Within DFT (r2SCAN), Zn₅Pd (#65) is found to have a density of states within about 0.2 eV of the Fermi level of 0.234 states/eV per atom.